DFT results

compound; system; theory; remark; log10 of the reverse rate coefficient in s⁻¹ per surface site at 300 °C, for unit coverages of the reacting species
elementary step AlH(CH3)2* + TiI4* → AlH(CH3)2I* + TiI3* on Al-terminated Al3Ti(110); -; harmonic transition-state theory on r²SCAN+rVV10//rev-vdW-DF2; "the same calculation in rev-vdW-DF2 missed its lab check on barriers; a bond is so stretched that an adsorbate may be little more than its pieces; may include the slab's own magnetism"; 10.7
the reaction MoBr* → Mo* + Br* on Si-terminated tetragonal MoSi2(112) precovered with 7.3 Si per nm²; 1.24 nm² cell; harmonic transition-state theory on optB88-vdW//rev-vdW-DF2; "the same calculation in rev-vdW-DF2 missed its lab check on clean surfaces' barriers; the surface itself rearranges; the layer rearranges into a lower form than its reference; the search may have missed a lower arrangement of the layer; only an estimate, as no saddle converged"; 10.6